We ran PBE on BaHg (No. 221) (ε<sub>biax</sub> = -1% in the (001) plane) (remark: without LO-TO splitting) and found that its maximum zone-center phonon frequency (no LO-TO splitting) is 69 cm⁻¹.
When ZnSiN<sub>2</sub> (No. 160) is calculated with SevenNet-0+D3(BJ) (machine-learned potential), the heat of formation is -0.64 eV atom⁻¹.
When BaSn<sub>3</sub>O<sub>4</sub> (No. 8) (with the lattice vectors of PbSn<sub>3</sub>O<sub>4</sub>) is calculated with HSE06@PBE, the theoretical bandgap energy is 1.39 eV.
We ran PBE on a nanosheet of GeInSbTe<sub>4</sub> (remark: doubtful) and found that its electron affinity is 5.02 eV.
When α-Si<sub>3</sub>N<sub>4</sub> (No. 159) ((0001) in-plane biaxial strain of +2.4%, no out-of-plane cell relaxation) is calculated with vdW-DF-cx, the conduction-band effective mass is 0.73 m₀. As measured, Si3N4 (amorphous) has an electron mass of 0.5 m_e (film, approximate value).
When cubic perovskite SrTiO<sub>3</sub> (ε<sub>biax</sub> = +2.4% in the (110) plane) is calculated with PBEsol, the E(ε) − E(0) is 14.63 meV atom⁻¹ and the half-trace of the in-plane stress tensor (compression negative) is 8.218 GPa.
We ran vdW-DF on YAlO<sub>3</sub> (No. 160) and found that its conduction-band effective mass is 0.33 m₀.
We ran HSEsol on In<sub>4</sub>Te<sub>2</sub>SeS (No. 156) and found that its theoretical lowest direct band-gap energy E<sub>dir</sub> is 0.716 eV.
We ran LAK on a sheet of InGaSe2 (remark: doubtful) and found that its electron affinity is 4.40 eV.
We ran GW (G₀W₀@PBEsol) on YGaAs<sub>2</sub> (No. 156) (P = 4 GPa) and found that its theoretical bandgap energy is 0.91 eV.
We ran PBEsol on a sheet of InSe and found that its theoretical bandgap energy is 1.64 eV.
We ran r²SCAN on Al2Ni (P-3m1) (remark: doubtful: it includes the strain energy of another functional's geometry) and found that its heat of formation is -0.30 eV atom⁻¹.
When Ta<sub>3</sub>Nb<sub>2</sub>C<sub>5</sub> (No. 12) is calculated with MACE-MPA-0 (machine-learned potential), the V/N is 11.3 Å³ per atom.
When WS<sub>3</sub> (No. 130) (P = 1.5 GPa) is calculated with PBEsol, the volume change is -7.733 %.
We ran SCAN on CrNbO<sub>4</sub> (No. 63) (remark: not the ground state) and found that its conduction-band effective mass is 0.83 m₀.
When MgCo<sub>6</sub>Ge<sub>6</sub> (No. 191) (ε<sub>biax</sub> = +1% in the (10-10) plane) is calculated with SevenNet-0 (machine-learned potential), the E(ε) − E(0) is 1.996 meV atom⁻¹ and the half-trace of the in-plane stress tensor (compression negative) is 2.385 GPa.
When In<sub>2</sub>AlSb<sub>3</sub> (No. 156) is calculated with r²SCAN+rVV10, the theoretical bandgap energy is 0.63 eV.
We ran LDA on 2H-GaP and found that its conduction-band effective mass is 0.17 m₀. Experiment gives GaP (F-43m) an electron mass of 0.34 m_e (300 K, optical).
When Sm<sub>2</sub>Fe<sub>2</sub>MoGe<sub>4</sub> (No. 14) is calculated with PBE, the lattice parameter a is 6.980 Å, the unit-cell edge length b is 6.999 Å, the cell parameter along the c axis is 7.002 Å and the angle between the a and c axes of the conventional cell is 110.6 deg.
When TiSi (Cmmm) (+2% uniaxial strain along [001], other dimensions held) is calculated with PBE, the theoretical bandgap energy is 0.00 eV. As measured, unstrained TiSi (Pnma) has a band gap of 0 eV (metallic, no gap).
We ran LDA on SnSiO<sub>4</sub> (No. 65) (ε<sub>biax</sub> = +0.8% in the (100) plane) (remark: without LO-TO splitting) and found that its maximum zone-center phonon frequency (no LO-TO splitting) is 834 cm⁻¹.
We ran PBE on Ca2MnMoSb4 (P-4m2) (at 6 GPa) (remark: doubtful) and found that its DOS within ~0.2 eV of E<sub>F</sub> is 0.530 states/eV per atom, its spin polarization near the Fermi level is -2.76 % and its maximum local spin moment is 3.202 μ_B.
We ran LDA (VWN) on ScPSe<sub>2</sub>Te<sub>2</sub> (No. 187) and found that its DOS within ~0.2 eV of E<sub>F</sub> is 0.660 states/eV per atom.
When Ti<sub>2</sub>GeSi<sub>3</sub> (No. 13) ((001) in-plane biaxial strain of +2%, no out-of-plane cell relaxation) is calculated with LDA, the DOS within ~0.4 eV of E<sub>F</sub> is 0.360 states/eV per atom.
When ordered Ba0.5Sr0.5HfO3 (#38) (+2% biaxial strain in the (001) plane, other dimensions held) is calculated with mBJ (remark: doubtful), the hole effective mass (harmonic mean over directions) is 1.500 m₀.
When NiIrGe (No. 129) is calculated with SevenNet-l3i5 (machine-learned potential), the c<sub>44</sub> is 17.36 GPa, the Poisson's ratio (Voigt–Reuss–Hill average) is 0.433, the isotropic aggregate V<sub>P</sub> is 4.770 km s⁻¹, the S-wave velocity of the polycrystalline material is 1.638 km s⁻¹ and the elastic Debye temperature θ<sub>D</sub> is 233.0 K.
When ZrCr2MoN4 (P3m1) (P3m1 order with 6% unlike pairs) is calculated with PBEsol (remark: doubtful: the run may have ended in a false, metastable or unconverged electronic or spin state), the V/N is 9.3 Å³ per atom.
We ran PET-OMAD-S (machine-learned potential) on A15 V<sub>3</sub>Si (No. 223) and found that its minimum optical phonon frequency ω<sub>min</sub> at the Γ point (imaginary modes negative) is 187.4 cm⁻¹.
When wurtzite GaAs (P63mc) (+0.75% uniaxial strain along [0001]) is calculated with PW91, the E(ε) − E(0) is 0.459 meV atom⁻¹ and the stress along the uniaxial loading direction (positive for tension) is 0.960 GPa.
We ran PET-MAD-S 1.6 (machine-learned potential) on Zr3Al3C5 (P63/mmc) and found that its V/N is 12.2 Å³ per atom.
We ran PBE on a nanosheet of WS<sub>2</sub> (-1% in-plane biaxial strain) and found that its hole effective mass (harmonic mean over directions) is 0.422 m₀, its E(ε) − E(0) is 3.419 meV atom⁻¹ and its average in-plane stress (tensile positive) is -1.893 N/m.
We ran GFN1-xTB (tight binding) on W<sub>2</sub>S<sub>3</sub>Se (No. 156) and found that its conduction-band effective mass is 0.60 m₀.